Calculated properties

* monoclinic La2LuScO6 in Pm: DFT (PBEsol) (remark: doubtful: the cell and its end members may not have kept one structure) energy of mixing from LaLuO3 and LaScO3 in the P21/m structure 24.09 meV/atom